{"compound": "Y3Pt4In2", "space_group": "C2/m", "method": "DFT (r2SCAN)", "plasma frequency [eV]": 3.91, "rms Fermi velocity [×10⁵ m/s]": 4.95, "resistivity times mean free path [×10⁻¹⁶ Ω m²]": 17.0, "lowest plasma frequency [eV]": 2.83, "highest plasma frequency [eV]": 4.87, "resistivity times mean free path along best axis [×10⁻¹⁶ Ω m²]": 12.1}
{"compound": "ordered MnAs0.5P0.5", "space_group": "P-6m2", "method": "DFT (r2SCAN)", "mean Bader basin volume (Mn) [Å³]": 10.7, "mean Bader basin volume (As) [Å³]": 21.2, "mean Bader basin volume (P) [Å³]": 19.9}
{"compound": "K3ErCl6", "space_group": "P2_1/c", "method": "r2SCAN+rVV10", "electrons per atom (filled shells, K 3p)": 6.0, "band centre from the valence band top (filled shells, K 3p) [eV]": -11.12, "electrons per atom (filled shells, Er 5d)": 1.7, "electrons per atom (filled shells, Cl 3p)": 5.6, "band centre from the valence band top (filled shells, Cl 3p) [eV]": -1.01}
{"compound": "BaBiAuTe3", "space_group": "P2_1/m", "method": "r2SCAN+rVV10", "nearest neighbours (Au–Au) [Å]": 2.87, "nearest neighbours (Au–Te) [Å]": 2.89, "nearest neighbours (Bi–Te) [Å]": 3.10, "nearest neighbours (Ba–Te) [Å]": 3.48}